DFT results

| crystal | space group | case | method | largest persistent d-electron local moment in the paramagnet [Bohr magnetons] | largest instantaneous d-shell magnetic moment [Bohr magnetons] | mass enhancement factor |
|---|---|---|---|---|---|---|
| Ta3Ru | P4/mmm | -1.5% biaxial strain in the (001) plane | PBEsol+DMFT | 0.065 | 1.500 | 1.032 |